Computed values

ordered Ga$_{0.625}$Al$_{0.375}$Se$_{0.875}$S$_{0.125}$ (P3m1, No. 156), at 0.5 GPa
functional: r²SCAN+D3(BJ)
V/N: 23.8 Å³/atom